First-principles data

| crystal | symmetry | system | functional | result | experiment |
|---|---|---|---|---|---|
| Ga26PtAs27 | No. 216 | - | r²SCAN | formation energy -0.42 eV per atom | - |
| GaRuO4 | I41md | neutral O vacancy | r²SCAN | vacancy-induced Δμ_tot 0.10 μ_B | - |
| C14 zirconium dialuminide | - | (11-22) surface plane | r²SCAN | specific surface energy 1.80 J/m² | - |
| Sr7Pa4ZrF44 | P1 | - | r²SCAN | density ρ 4.66 g/cm3; formation energy with respect to competing phases 45 meV atom⁻¹; energy of cohesion 5.14 eV per atom | - |
| ordered Mg0.5Cd0.25Zn0.25O | No. 121 | - | HSE06 | calculated lowest direct bandgap 2.99 eV | - |
| Sc5TlGa2 | I4/mcm | - | r2SCAN+rVV10 | formation energy -0.56 eV per atom | - |
| Ni21Ca2B6 | No. 225 | - | r²SCAN | formation energy -0.22 eV per atom | - |
| Ge2SiO6 | No. 72 | - | derived from HSE06, and from the study of self-trapping (r2SCAN, with the carrier's self-interaction removed), with any spin-orbit correction | calculated conduction band minimum relative to the small hole polaron level, with any spin-orbit correction to E_g 3.71 eV | - |
| Cu2MgGeTe4 | I-42m | - | HSE06 | calculated lowest direct bandgap 1.01 eV; calculated E_g (with SOC) 0.76 eV; density ρ 5.32 g/cm3; formation energy with respect to competing phases 5 meV atom⁻¹ | - |
| ReLa2O5 | No. 87 | neutral vacant lanthanum site, μ_La at the La-rich limit | r²SCAN | defect formation energy 10.53 eV | - |
| alpha-germanium(II) telluride | - | - | r2SCAN+rVV10 | formation energy -0.04 eV per atom | formation enthalpy = -7.8 kcal/mol (298 K) |
| Rh7Mg | No. 225 | (331) surface plane | r²SCAN | specific surface energy 2.36 J/m² | - |
| beta-trigermanium tetranitride | No. 176 | - | the study of doping limits (r2SCAN, against HSE06's band edges) | n-type doping limit (E_CBM − E_F) -0.47 eV; E_F − E_V at the p-type doping limit 0.34 eV | - |
| S2O5F2 | No. 114 | - | r2SCAN+rVV10 | incompressibility 13 GPa | - |
| HfLaSbO6 | No. 149 | - | r²SCAN | net magnetic moment μ 0.00 Bohr magnetons per atom | - |
| ε-iron monosilicide | No. 198 | (110) surface plane, spin-restricted | r²SCAN | work function φ 5.23 eV | - |